First-principles data

Formula, Space group, Case, Functional, Result
HfPd, Cmcm, -, PBEsol, average DOS within approximately ±0.2 eV of the Fermi level 0.675 states/eV per atom; average vF 2.902 10⁵ m/s; direction-averaged Drude plasma frequency 3.446 eV; orientationally averaged ρλ figure of merit 16.58 10⁻¹⁶ Ω m²
Ti3ZrC4, P-6m2, -, HSE06, average DOS within approximately ±0.2 eV of the Fermi level 0.128 states/eV per atom
Sc3C2, P-3m1, -, HISS, average DOS within approximately ±0.2 eV of the Fermi level 0.228 states/eV per atom
Li3Pb, Fm-3m, under an applied pressure of 3 GPa, LDA, average DOS within approximately ±0.2 eV of the Fermi level 0.282 states/eV per atom; average vF 9.066 10⁵ m/s
infinite-layer SrCuO2, P4/mmm, -, PBEsol, average DOS within approximately ±0.2 eV of the Fermi level 0.180 states/eV per atom; average vF 6.701 10⁵ m/s
Rh3Al5, P4mm, -, HISS, average DOS within approximately ±0.2 eV of the Fermi level 0.327 states/eV per atom
Sc2HfAu2, P-3m1, -, BLYP, average DOS within approximately ±0.2 eV of the Fermi level 1.313 states/eV per atom
Ti4GeSiC2, P-6m2, -, HISS, average DOS within approximately ±0.2 eV of the Fermi level 0.278 states/eV per atom
Hf2SSe2Te, P3m1, -0.75% uniaxial deformation along [11-20], r²SCAN+rVV10, average DOS within approximately ±0.2 eV of the Fermi level 0.181 states/eV per atom
TiNbCN, Pmma, -, LDA, average DOS within approximately ±0.2 eV of the Fermi level 0.352 states/eV per atom
SrScAu2Ga2, P-3m1, with the lattice vectors of SrYAu2Ga2, r²SCAN, average DOS within approximately ±0.2 eV of the Fermi level 0.436 states/eV per atom
NbAuB, P-62m, with the lattice vectors of NbNiB, WC, average DOS within approximately ±0.2 eV of the Fermi level 0.477 states/eV per atom